We ran r²SCAN on the nickel manganese chloride NiMnCl4 (Fdd2, #43) and found that its largest atomic moment is 4.38 μB, its magnetisation is 0.00 T and its lead of parallel spins over the best other order is -72 meV per magnetic atom.
We ran HSE06+D3 on VNBr2 (C2/m, #12) and found that its calculated least direct gap is 3.08 eV and its density is 4.18 g/cm³.
In experiments on Sb2O3 (Fd-3m), the density is 5.58 g/cm³ (senarmontite). In experiments on Sb2O3 (phase not stated), the cohesive energy is 4.14 eV per atom (heats of formation). We ran GGA-PBE on Sb2O3 (Fd-3m) and found that its density is 5.00 g/cm³, its energy above competing phases is -82 meV/atom and its cohesive energy is 4.23 eV/atom.
When the cesium thallium fluoride CsTl4F5 (C2/m, #12) is calculated with r²SCAN, the formation energy is -2.03 eV/atom.